At the DFT (r2SCAN) level, Ru2TbSi2 in I4/mmm shows a dNN(Ru–Si) of 2.36 Å and a dNN(Tb–Ru) of 3.17 Å. At the r2SCAN+rVV10 level, Cs6AgAu2Br3 in C2/m shows a dNN(Cs–Br) of 3.56 Å, a dNN(Cs–Au) of 3.61 Å and a dNN(Cs–Ag) of 3.67 Å. According to DFT (r2SCAN), Sc4SbSe2S in P2/m has a dNN(Sc–S) of 2.64 Å, a dNN(Sc–Se) of 2.70 Å and a dNN(Sc–Sb) of 2.82 Å. According to DFT (r2SCAN), dilithium peroxide (Li2O2) in R3m has a shortest O–O distance of 1.53 Å and a dNN(Li–O) of 1.92 Å. According to DFT (r2SCAN), Zn4Au8Sr in I4/mmm has a dNN(Au–Zn) of 2.69 Å and a dNN(Sr–Au) of 3.13 Å. At the DFT (r2SCAN) level, MgSc3O in Cm shows a dNN(Sc–O) of 2.01 Å, a dNN(Mg–O) of 2.84 Å and a shortest Mg–Mg distance of 3.13 Å. At the r2SCAN+rVV10 level, Au2Lu5Te2 in Cmce shows a dNN(Lu–Au) of 2.88 Å and a dNN(Lu–Te) of 3.11 Å. According to DFT (r2SCAN), IrNiCoTa in Pmmm has a dNN(Ni–Ir) of 2.63 Å and a dNN(Ta–Co) of 2.63 Å. At the DFT (r2SCAN) level, Ta2Y4Ge3C3 in C2/c shows a dNN(Ta–C) of 2.14 Å, a dNN(Y–C) of 2.47 Å and a shortest Ge–Ge distance of 2.62 Å. At the r2SCAN+U level, MnZnGe2O6 in C2/c shows a dNN(Ge–O) of 1.73 Å, a dNN(Zn–O) of 1.91 Å and a dNN(Mn–O) of 2.14 Å. At the DFT (r2SCAN) level, Zn2MgSc in Fm-3m shows a dNN(Mg–Zn) of 2.83 Å and a dNN(Sc–Zn) of 2.83 Å. At the DFT (r2SCAN) level, GaRhFeMn in P-4m2 shows a dNN(Fe–Ga) of 2.58 Å, a dNN(Mn–Fe) of 2.58 Å, a dNN(Mn–Rh) of 2.58 Å and a dNN(Rh–Ga) of 2.58 Å.